Computed values

ruthenium at the coincidence interface of iridium (111) with silicon-terminated 3C-SiC(111), one impurity atom per 0.77 nm², near-coincidence match of 4:3 surface cells, in-plane rotation 30°, misfit accommodated by straining SiC 1.9% and 1.9% / DFT (PBEsol) (remark: the same calculation in r2SCAN missed its lab check; an idealized interface, with no sites tried inside the SiC; the conductor would break within itself first) / Rice-Wang change in the work of separation per solute atom (negative if embrittling) (solute on the Ir fracture surface) -0.08 eV
substitutional Mo on the Cu sublattice at the Σ5 (310)/[001] STGB in θ-CuAl2, 1 solute atom per 0.91 nm² / DFT (r2SCAN) (remark: not checked against measurements; a lower, rearranged form isn't counted; may depend strongly on the coverage) / Rice-Wang change in the work of separation per solute atom (negative if embrittling) (solute at its most stable site on either fracture surface) -0.21 eV / change in the work of separation per area (solute at its most stable site on either fracture surface) -0.04 J/m² / free-surface segregation energy from a substitutional site in bulk CuAl2 (negative if bound) (solute at its most stable site on either fracture surface) -0.35 eV